Compound; Space group; Functional; Result
Sc₆TeSe₅; C2/m; r²SCAN; "states at the Fermi level per eV per atom of its element (Sc 3d) 1.01; states at the Fermi level per eV per atom of its element (Te 5s) 0.005; states at the Fermi level per eV per atom of its element (Te 5p) 0.074; states at the Fermi level per eV per atom of its element (Se 4p) 0.053"
Rb2NiBr6; Fm-3m; r2SCAN+U+rVV10; "states at the Fermi level per eV per atom of its element (Ni 3d) 0.18; states at the Fermi level per eV per atom of its element (Br 4p) 0.73"
Ag₂AuF; R3m; r²SCAN; "states at the Fermi level per eV per atom of its element (Ag 4d) 0.033; states at the Fermi level per eV per atom of its element (Au 5d) 0.081; states at the Fermi level per eV per atom of its element (F 2p) 0.046"
Na₂Cr₂PaS₆; C2/m; r²SCAN; "states at the Fermi level per eV per atom of its element (Cr 3d) 0.82; states at the Fermi level per eV per atom of its element (Pa 6d) 0.082; states at the Fermi level per eV per atom of its element (Pa 5f) 1.55; states at the Fermi level per eV per atom of its element (S 3p) 0.12"
RbLi2Au2Sb2; R-3m; r2SCAN+rVV10; "states at the Fermi level per eV per atom of its element (Au 5d) 0.082; states at the Fermi level per eV per atom of its element (Sb 5s) 0.015; states at the Fermi level per eV per atom of its element (Sb 5p) 0.38"
Ca2Mn2As2N; I4/mmm; r²SCAN; "states at the Fermi level per eV per atom of its element (Ca 3d) 0.098; states at the Fermi level per eV per atom of its element (Mn 3d) 0.25; states at the Fermi level per eV per atom of its element (As 4s) 0.003; states at the Fermi level per eV per atom of its element (As 4p) 0.31; states at the Fermi level per eV per atom of its element (N 2p) 0.13"
Ru₂GeAs; Pmc2₁; r²SCAN; "states at the Fermi level per eV per atom of its element (Ru 4d) 0.54; states at the Fermi level per eV per atom of its element (Ge 4s) 0.022; states at the Fermi level per eV per atom of its element (Ge 4p) 0.13; states at the Fermi level per eV per atom of its element (As 4s) 0.024; states at the Fermi level per eV per atom of its element (As 4p) 0.14"
Sc₅Rh₄Au; P4/mmm; r²SCAN; "states at the Fermi level per eV per atom of its element (Sc 3d) 0.32; states at the Fermi level per eV per atom of its element (Rh 4d) 0.18; states at the Fermi level per eV per atom of its element (Au 5d) 0.096"
Sr2Zn3In; Cm; r²SCAN; "states at the Fermi level per eV per atom of its element (Sr 4d) 0.63; states at the Fermi level per eV per atom of its element (Zn 3d) 0.005; states at the Fermi level per eV per atom of its element (In 5s) 0.027; states at the Fermi level per eV per atom of its element (In 5p) 0.47"
HfTi4Te8; C2; r2SCAN+rVV10; "states at the Fermi level per eV per atom of its element (Hf 5d) 0.54; states at the Fermi level per eV per atom of its element (Ti 3d) 1.21; states at the Fermi level per eV per atom of its element (Te 5s) 0.005; states at the Fermi level per eV per atom of its element (Te 5p) 0.080"
BaCu₂BiSb; P4/nmm; r2SCAN+rVV10; "states at the Fermi level per eV per atom of its element (Ba 5d) 0.20; states at the Fermi level per eV per atom of its element (Cu 3d) 0.14; states at the Fermi level per eV per atom of its element (Bi 6s) 0.040; states at the Fermi level per eV per atom of its element (Bi 6p) 0.46; states at the Fermi level per eV per atom of its element (Sb 5s) 0.015; states at the Fermi level per eV per atom of its element (Sb 5p) 0.46"
SrPd₃Al₂; Cmcm; r²SCAN; "states at the Fermi level per eV per atom of its element (Sr 4d) 0.32; states at the Fermi level per eV per atom of its element (Pd 4d) 0.18; states at the Fermi level per eV per atom of its element (Al 3p) 0.49"
CeAgSb2; P4/nmm; r2SCAN+rVV10; "states at the Fermi level per eV per atom of its element (Ce 5d) 0.12; states at the Fermi level per eV per atom of its element (Ce 4f) 1.75; states at the Fermi level per eV per atom of its element (Ag 4d) 0.028; states at the Fermi level per eV per atom of its element (Sb 5s) 0.017; states at the Fermi level per eV per atom of its element (Sb 5p) 0.19"
Fe₃NiAs₄; Pm; r²SCAN; "states at the Fermi level per eV per atom of its element (Fe 3d) 0.32; states at the Fermi level per eV per atom of its element (Ni 3d) 0.24; states at the Fermi level per eV per atom of its element (As 4s) 0.028; states at the Fermi level per eV per atom of its element (As 4p) 0.11"
Ho₂Pt₉Ge₃; C2/c; r²SCAN; "states at the Fermi level per eV per atom of its element (Ho 5d) 0.24; states at the Fermi level per eV per atom of its element (Pt 5d) 0.27; states at the Fermi level per eV per atom of its element (Ge 4s) 0.059; states at the Fermi level per eV per atom of its element (Ge 4p) 0.26"
Mg2In12Sn5; C2/m; r²SCAN; "states at the Fermi level per eV per atom of its element (In 5s) 0.10; states at the Fermi level per eV per atom of its element (In 5p) 0.34; states at the Fermi level per eV per atom of its element (Sn 5s) 0.074; states at the Fermi level per eV per atom of its element (Sn 5p) 0.43"